monoclinic AuCr2GaO4 (gold chromium gallium oxide) in C2/m, +2% biaxial strain in the (001) plane, other dimensions held | SevenNet-0 (machine-learned potential) (remark: not the ground state) | strain-induced change in total energy 8.493 meV per atom | mean in-plane stress (negative in compression) 5.340 GPa